Computed values

Crystal; Space group; Case; Functional; Remark; Result
(0001)-oriented α-Al2O3 with a hydroxylated surface (15.3 bridging OH sites/nm²); -; "gain peak (mostly the O-H stretch of hydrogen-bonded OH bonded to two Al and Mo; the higher in wavenumber of 2 such) in the infrared difference spectrum (after less before, reacting groups only, field normal to the surface, 20 cm-1 line width) of the step O-H* + MoOCl4 → O-MoOCl3* + HCl, cell area 1.4 nm²"; r²SCAN+rVV10; "such values missed their lab check in r2SCAN+rVV10; the product may have lower forms"; vibrational frequency in the harmonic approximation 3559 1/cm
monoclinic hafnium(IV) oxide; P21/c; Mg at the Hf position, lowest-energy configuration for each charge state; DD-r²SCAN; not checked against measurements; "trace of the relaxation volume tensor for q = -2, E_F at the VBM 3.2 Å^3; relaxation volume ΔV_rel of the -2 charge state, Fermi energy at the conduction band edge 0.7 Å^3; dE_f/dε_∥ ((001) biaxial strain, tension positive, charge state -2, E_F = E_VBM) -49 meV/%; slope of defect formation energy vs. tensile strain, uniaxial stress along [100], charge -2, Fermi level at the valence band edge -96 meV/%"
MgO; Fm-3m; vacancy of Mg next to a vacancy of O, charge +1, spin 1/2, about C4v symmetry, nucleus: Mg with 6 O at 2.06 to 2.15 Å, 2.15 Å from the atom with the most spin, mean of 4 alike; PBEsol on HSE06 geometries; -; "C_Q(²⁵Mg) 1.07 MHz; integrated spin magnetization in the atom's Voronoi volume -0.004 electrons"
zinc blende gallium(III) antimonide; F-43m; In at the Ga position, zero net charge; PBEsol; the host's gap nearly or wholly closes in this functional; direction-independent on-site spring constant k of indium 7.7 eV/Å²